Computed values

FeAg2GeSe4 in Pmn2_1 was studied in r2SCAN meta-GGA, where its largest local magnetic moment (spin contribution) equals 3.282 Bohr magnetons.